Simulation summary

Crystal	Space group	System	Functional	Remark	Result
AlN(10-10) passivated with one NH2 group on every outermost Al and one H atom on every outermost N	-	band of the bend of NH bonded to three Al (the 3rd highest in wavenumber of 3 such; 2 modes per cell) at the reacting site after the step N-H* + HfCl4 → N-HfCl3* + HCl, 0.9 nm² surface cell	rev-vdW-DF2	the product may have lower forms	ω_harm (intensity-weighted mean) 914 1/cm
clean (001)-oriented C54 TiSi2 surface	-	surface Ti atom (bonded to H and 8 Si; level with the adsorbate-free surface's top heavy atom) beside intact adsorbed SiH2Cl2, surface coverage 0.64 nm⁻²	RPBE ΔSCF on r2SCAN+rVV10 geometries	its lab check passed, but had no case like this; the thin slab distorts; the surface is metastable, as it has a lower form; at best metastable, as a reacted form is lower	Ti 2p3/2 relative binding energy (substrate line set to zero) 0.51 eV
aqueous cleavage of the Si-Br bond of Si(SiH3)3-Br (a cluster model of silicon after a halogen's etch) by water (helped by F⁻)	-	3 additional explicit water molecules, 1 M etchant, associative mechanism	ωB97M-V/SMD//B3LYP-D4	this method missed its lab check; rough, as its top isn't a saddle	Gibbs free energy barrier at 25 °C (largest rise from the reactants or any preceding minimum) 27.5 kJ mol⁻¹; base-10 logarithm of the per-bond Eyring rate in s⁻¹ at 25 °C and an etchant concentration of 1 mol L⁻¹ 8.0
hydroxylated α-cristobalite SiO2(101) (single silanols, 4.9 OH/nm²)	-	band of the antisymmetric C-H stretch of CH3 bonded to C (the higher in wavenumber of 2 such; 2 modes per cell) at the reacting site after the step O-H* + Hf(MeCp)2Me(OMe) → O-Hf(MeCp)2(OMe)* + CH4, 1.6 nm² surface cell	rev-vdW-DF2	the product may have lower forms	d_avg of the bonds involved in the stretching mode 1.099 Å
rutile titanium dioxide	-	Sr(Ti)	HSE06	a further charge may be stable	maximum stable charge state 0.00 e; minimum stable charge q_min -2 e
GeO2 (germania)	No. 136	slip along [110] on the (001) plane, d = 1.44 Å between the atomic planes on either side of the cut	HSE06 on r2SCAN geometries	not checked against measurements; a relaxation didn't converge; the crystal came apart on this path, so it's no barrier to slip	unstable stacking energy, atoms relaxed only perpendicular to the fault plane 5376 mJ/m²
Ca-substituted perovskite SrTiO3 (7 Ca on Sr sites per 8 formula units)	-	1 SQS cell, unstressed, sp. gr. Pm, apc ≤ bpc ≤ cpc	PBEsol on r2SCAN+rVV10 geometries	this method missed its lab check	clamped-ion permittivity ε∞,a 6.29; high-frequency dielectric constant along b 6.25; ε∞ along c 6.27
α-aluminum oxide	-	H(i), direction-averaged, q = -1, n_def = 1e20 cm⁻³, carrier-phonon scattering not included	HSE06 (partly with r2SCAN force constants) + T-matrix and Boltzmann transport	the same calculation in r2SCAN missed its lab check on dopants that give free carriers; the defect's scattering is probably a little low	relative decrease in lattice thermal conductivity κL at 300 K 14 %; added lattice thermal resistivity Δ(1/κL) at 300 K 4.3 m K/kW